Calculated properties

| Formula | Symmetry | Case | Functional | Remark | Result |
|---|---|---|---|---|---|
| 4H-SiC | P6₃mc | defect pair of C-site S and a C interstitial, 4H polytype, charge +1, C1 symmetry, further mode above the host's phonon bands: the only one, largest on a C with 4 Si as neighbours | r2SCAN | - | wave number within the harmonic approximation 1000 cm⁻¹ |
| VN | P6̄m2 | vacancy-mediated migration of Fe, N sublattice, paired with V_N, rich limits at the elemental references or the onset of spontaneous vacancy formation, other compounds not considered | r2SCAN | this method missed its lab check; an upper bound; diffusion in real samples may be far faster | E_a for diffusion, equilibrium c_v, V-rich 3.08 eV; E_a for diffusion, equilibrium c_v, N-rich 5.79 eV |
| zinc blende BN | - | defect pair of B-site Be and N-site C, charge -1, spin 1/2, about C3v symmetry, nucleus: C with 3 B at 1.55 Å and 1 Be at 1.82 Å, part of the defect and with the most spin | DD-PBE0 on HSE06 geometries | - | isotropic ¹³C hyperfine coupling constant 37.6 MHz; b(¹³C) (where A∥ = a + 2b) 62.1 MHz; integrated spin magnetization in the atom's Voronoi volume 0.558 electrons |
| dissociation of one (CH₃)₃CN ligand from adsorbed Mo((CH₃)₃CN)2(N(CH₃)₂)2, giving Mo((CH₃)₃CN)(N(CH₃)₂)2* and (CH₃)₃CN*, on Mo(110) at a CO precoverage of 9.1 nm⁻² | - | supercell area of 1.75 nm² | optB88-vdW//rev-vdW-DF2 | the same calculation in rev-vdW-DF2 missed its lab check on clean surfaces' barriers; the barrier may be far too high, as the path may not begin at the reactant's lowest pose; the layer rearranges into a higher form than its reference, and a lower one may exist; only an estimate, as no saddle converged | transition-state energy relative to the adsorbed reactant 3.44 eV; apparent activation barrier, referenced to the gas-phase reactant 2.01 eV |
| In-Ga-Zn oxide (amorphous, 1:2:1 metal atomic ratio) | - | Ga atom (bonded to 5 O; 2.64 Å from the defect) at interstitial H (charge -1; as H on metal; nearest metals Ga at 1.5 Å, Ga at 2.6 Å, Ga at 2.8 Å, Ga at 3.4 Å and Zn at 3.4 Å) | r2SCAN | not checked against measurements; a learned potential made the glass; usually not the lowest form at this charge; includes a lasting rearrangement of the glass; without the cell's charged background, about 0.2 eV higher per unit of positive charge; with the core hole its sign may differ | Ga 1s binding energy shift without final-state effects, relative to the Ga average in the defect-free film -0.08 eV; initial-state Ga 1s core-level shift (CLS) from the same atom's binding energy in the pristine structure -0.07 eV |
| the aqueous cleavage of the Si-C bond of SiF3-CH2OH (a cluster model of a low-k film, as made or after a plasma) by acid hydrolysis with H3O⁺ | - | 3 further explicit waters, etchant at 1 mol/L, associative path | LC-ωPBE-D3(BJ)/SMD//B3LYP-D4 | this method missed its lab check; probably too high, as the hydronium must stay beside the bond | free energy of the pre-reaction complex with respect to the isolated reactants at 25 °C 35.4 kJ mol⁻¹; ΔG(separated reactants → TS1) for Si-O formation with 2 H transfers at 25 °C 61.3 kJ mol⁻¹; Gibbs free energy of the intermediate (adduct) relative to the separated reactants at 25 °C 40.9 kJ mol⁻¹; Gibbs energy of the second transition state relative to the separated reactants, Si–O forms, Si–C breaks and H transfer, 25 °C 166.6 kJ mol⁻¹; product-complex free energy at 25 °C, referenced to the free reactants -62.4 kJ mol⁻¹ |
| amorphous In-Zn-O with In:Zn = 2:1 | - | O atom (of a hydroxyl; neighbours In at 2.21 Å (which has 6 O), In at 2.23 Å (5 O); H at 0.986 Å; 0.99 Å from the defect) at an O vacancy holding two H (charge +2; as one H on metal and a hydroxyl; the missing O was bonded to 4 In; nearest metals In at 1.9 Å, In at 2.0 Å, In at 2.4 Å, In at 2.6 Å and In at 3.3 Å) | r2SCAN ΔSCF | a learned potential made the glass; includes a lasting rearrangement of the glass; without the cell's charged background, about 0.2 eV higher per unit of positive charge | core-electron binding energy shift ΔCEBE of O 1s from the O mean in the defect-free film 1.26 eV |
| HfZrO4 | Pc | Mg on Hf's site next to interstitial H, net spin 1 μB at charge +2 and 0 μB at charge +1, in a metastable form at charge +1 | DD-r2SCAN | such values missed their lab check | photon energy of vertical emission on electron capture at charge +2, if radiative 3.93 eV |